Mg₂AsO₅ (Pnnm, No. 58), under uniaxial strain of -3% in the [010] direction by DFT-PBEsol -> longest distance from As to its first shell of neighbours 1.711 Å, mean transverse strain 0.790 %
Mn₂PAs (Pmc2₁, No. 26) by DFT-PBE -> longest distance from As to its first shell of neighbours 2.449 Å
Ga₃N₂As (Imm2, No. 44) by DFT-PBE -> longest distance from As to its first shell of neighbours 2.430 Å
Fe2AsSb (Amm2), +1% biaxial strain in the (001) plane by DFT-PBEsol -> longest distance from As to its first shell of neighbours 2.460 Å, strain normal to the (001) plane -1.134 %
Nb₈AsP₇ (C2, No. 5), under uniaxial strain of +1% in the [100] direction by DFT-PBE -> longest distance from As to its first shell of neighbours 2.602 Å, mean transverse strain -0.219 %
Nb₂AsP (Pc, No. 7), (001)-plane biaxial strain: -1.5% by DFT-PBEsol -> longest distance from As to its first shell of neighbours 2.604 Å, strain normal to the (001) plane 1.607 %
AsPN₂Cl₄ (Cm, No. 8), under uniaxial strain of +4.5% in the [010] direction by PBE+D3(BJ) -> longest distance from As to its first shell of neighbours 1.753 Å, mean transverse strain 0.001 %
RbKAs₂F₁₂ (P1̄, No. 2), (001)-plane biaxial strain: +1.6% by DFT-PBEsol -> longest distance from As to its first shell of neighbours 1.757 Å, strain normal to the (001) plane -1.111 %
PbAs₂S₄ (Pnma, No. 62), at a pressure of 1.5 GPa by DFT-PBE -> longest distance from As to its first shell of neighbours 2.690 Å, change in volume -6.207 %
As₃Sb (Pm, No. 6), at a pressure of 0.5 GPa by DFT-PBEsol -> longest distance from As to its first shell of neighbours 3.239 Å, change in volume -1.063 %
Cr₂VAs₂I₂ (C2/m, No. 12), under uniaxial strain of +1.6% in the [001] direction by DFT-PBEsol -> longest distance from As to its first shell of neighbours 2.497 Å, mean transverse strain -0.311 %
Ga₄As₃Sb (Cm, No. 8), (001)-plane biaxial strain: +1% by DFT-PBEsol -> longest distance from As to its first shell of neighbours 2.498 Å, strain normal to the (001) plane -0.773 %
InHgAsS₃ (Cc, No. 9), (001)-plane biaxial strain: -0.75% by DFT-PBE -> longest distance from As to its first shell of neighbours 2.351 Å, strain normal to the (001) plane 1.090 %
InGa3As3Sb (Cm), +4.5% uniaxial strain along [001] by DFT (r2SCAN) -> longest distance from As to its first shell of neighbours 2.635 Å, mean transverse strain -0.975 %
Ga₆PNAs₃Sb (Cm, No. 8), (010)-plane biaxial strain: +0.5% by DFT-PBE -> longest distance from As to its first shell of neighbours 2.487 Å, strain normal to the (010) plane -0.303 %
Ga₂AlAs₃ (Imm2, No. 44), (001)-plane biaxial strain: +2% by DFT-PBEsol -> longest distance from As to its first shell of neighbours 2.476 Å, strain normal to the (001) plane -1.907 %
MnFeAs2O6 (Cm), +0.5% biaxial strain in the (001) plane by DFT-PBE -> longest distance from As to its first shell of neighbours 1.873 Å, strain normal to the (001) plane -0.951 %
InGa7P5As3 (Cm), +1% uniaxial strain along [010] by DFT-PBE -> longest distance from As to its first shell of neighbours 2.507 Å, mean transverse strain -0.218 %
Al₃Ga₃N₄As₂ (Amm2, No. 38), at a pressure of 10 GPa by DFT-PBEsol -> longest distance from As to its first shell of neighbours 2.466 Å, change in volume -8.752 %
GaAlAsBi (Pmm2, No. 25) by DFT-PBE -> longest distance from As to its first shell of neighbours 2.564 Å
BaZn₂As₂ (Pnma, No. 62), under uniaxial strain of +1.5% in the [100] direction by DFT (LDA) -> longest distance from As to its first shell of neighbours 2.564 Å, mean transverse strain -0.424 %
Cs₄GaVAs₄ (I222, No. 23), (010)-plane biaxial strain: -2.4% by DFT-PBEsol -> longest distance from As to its first shell of neighbours 2.482 Å, strain normal to the (010) plane 2.781 %
Al₇PAs₆ (Imm2, No. 44), (001)-plane biaxial strain: -0.5% by DFT-PBE -> longest distance from As to its first shell of neighbours 2.482 Å, strain normal to the (001) plane 0.473 %
In5AlP4As2 (Cm), +3% biaxial strain in the (001) plane by DFT-PBEsol -> longest distance from As to its first shell of neighbours 2.655 Å, strain normal to the (001) plane -1.730 %
Al₅P₄As (Imm2, No. 44), under uniaxial strain of -1% in the [100] direction by DFT-PBEsol -> longest distance from As to its first shell of neighbours 2.448 Å, mean transverse strain 0.262 %
AsSb₃Se₃Te₃ (Cm, No. 8), at a pressure of 2 GPa by PBE+D3(BJ) -> longest distance from As to its first shell of neighbours 2.681 Å, change in volume -6.025 %
BaMnAsCl (Cm), +1.2% biaxial strain in the (001) plane by rev-vdW-DF2 -> longest distance from As to its first shell of neighbours 2.634 Å, strain normal to the (001) plane -0.999 %
HfZrAs₂P₂ (Pm, No. 6), under uniaxial strain of -1.2% in the [100] direction by DFT-PBE -> longest distance from As to its first shell of neighbours 2.960 Å, mean transverse strain 0.312 %
In₂Al₂NAs₃ (Pm, No. 6), under uniaxial strain of -1.2% in the [100] direction by DFT (LDA) -> longest distance from As to its first shell of neighbours 2.644 Å, mean transverse strain 0.423 %
GaBAsSb (Pmm2, No. 25), under uniaxial strain of +1.5% in the [100] direction by DFT-PBE -> longest distance from As to its first shell of neighbours 2.450 Å, mean transverse strain -0.272 %
Ga₄AsSb₃ (Amm2, No. 38), under uniaxial strain of +0.5% in the [010] direction by DFT-PBE -> longest distance from As to its first shell of neighbours 2.586 Å, mean transverse strain -0.110 %
In₆GaPAs₆ (Imm2, No. 44) by DFT-PBE -> longest distance from As to its first shell of neighbours 2.671 Å